DD-PBE0 on HSE06 geometries gives an interstitial Mn atom (Mn_i) in Si-I (charge +2, spin 5/2, about Td symmetry, nucleus: Si with 4 Si at 2.35 to 2.36 Å, 4.54 Å from the atom with the most spin, mean of 12 alike) (remark: the isotropic part lacks core polarization) an isotropic HFCC of ²⁹Si of -1.26 MHz and a ²⁹Si anisotropic HFCC A_aniso (A∥ = A_iso + 2A_aniso) of -0.25 MHz.